First-principles data

PET-MAD-S 1.6 (machine-learned potential) gives Ca2In4Si3Ge (space group Cm) a Hill-averaged shear modulus G_H of 29.94 GPa, an aggregate Young's modulus Y (VRH) of 75.48 GPa, a maximum zone-centre phonon frequency ω_max of the modelled cell of 299.7 cm^-1, a CaIn2Ge2–CaIn2Si2 mixing energy (P-3m1 endmembers as reference) of -1.167 meV atom⁻¹, a Poisson's ratio ν_H in the Hill approximation of 0.261 and a v_L (polycrystal) of 4.446 km/s.
rigid-ion Morse (force field) gives SrMgO2 (space group P3121) a Hill-averaged shear modulus G_H of 21.06 GPa, an aggregate Young's modulus Y (VRH) of 57.98 GPa, a C11 of 118.1 GPa, a C12 of 79.55 GPa, a C13 of 56.90 GPa and a C33 of 95.13 GPa.
MACE-MPA-0 (machine-learned potential) gives orthorhombic ZnCa2SSe2 (space group Cmc21) a Hill-averaged shear modulus G_H of 13.51 GPa, an aggregate Young's modulus Y (VRH) of 36.58 GPa, a Poisson's ratio ν_H in the Hill approximation of 0.354, a v_L (polycrystal) of 4.264 km/s, a polycrystalline transverse sound velocity of 2.027 km/s and a Debye temperature from elastic constants of 222.9 K.
PET-OMat-S (machine-learned potential) gives orthorhombic Ti4NbZr3Ge4 (space group Amm2) a Hill-averaged shear modulus G_H of 65.97 GPa, an aggregate Young's modulus Y (VRH) of 169.3 GPa, a maximum zone-centre phonon frequency ω_max of the modelled cell of 316.1 cm^-1, a NbTiGe–ZrTiGe mixing energy (I4/mmm endmembers as reference) of -1.006 meV atom⁻¹, a Poisson's ratio ν_H in the Hill approximation of 0.283 and a v_L (polycrystal) of 5.742 km/s.
LDA gives Pb3Cd2S2Se3 (space group R3m) a Hill-averaged shear modulus G_H of 29.02 GPa, an aggregate Young's modulus Y (VRH) of 76.29 GPa, a C11 of 106.4 GPa, a C12 of 49.21 GPa and a C13 of 52.99 GPa.
PET-OMat-S (machine-learned potential) gives TaMo5Pt2 (space group P-4m2) a Hill-averaged shear modulus G_H of 75.37 GPa, an aggregate Young's modulus Y (VRH) of 204.7 GPa, a C11 of 393.1 GPa, a C12 of 172.4 GPa, a C13 of 159.3 GPa and a C33 of 390.6 GPa.
rVV10 predicts that CrGaS3 (space group Cmc21) has a Hill-averaged shear modulus G_H of 24.43 GPa, an aggregate Young's modulus Y (VRH) of 62.64 GPa, a maximum zone-centre phonon frequency ω_max of the modelled cell of 386.9 cm^-1, a largest single-site spin moment (m_max) of 2.793 μ_B and a Poisson's ratio ν_H in the Hill approximation of 0.282.
PET-OMAD-S (machine-learned potential) gives Si2Se3S (space group C2) a Hill-averaged shear modulus G_H of 13.46 GPa, an aggregate Young's modulus Y (VRH) of 33.47 GPa, a maximum zone-centre phonon frequency ω_max of the modelled cell of 495.6 cm^-1, a SiS2–SiSe2 mixing energy (I-42d endmembers as reference) of 4.697 meV atom⁻¹, a Poisson's ratio ν_H in the Hill approximation of 0.243 and a v_L (polycrystal) of 3.285 km/s.